[HSE06 on r2SCAN geometries] amorphous InGaZnO4 of low density (5.53 g/cm³), O atom (bonded to 2 Ga and 1 Zn; 3.20 Å from the defect) at an O vacancy holding one H (charge -1; as H on metal; the missing O was bonded to 4 In; nearest metals In at 1.9 Å, In at 2.0 Å, In at 2.5 Å, In at 2.7 Å and Ga at 3.6 Å) (remark: such values missed their lab check; a learned potential made the glass; metals trap two of the electrons, and in HSE06 such forms are almost never as stable as charge +1; includes a lasting rearrangement of the glass): quadrupole coupling C_Q of ¹⁷O = 4.93 MHz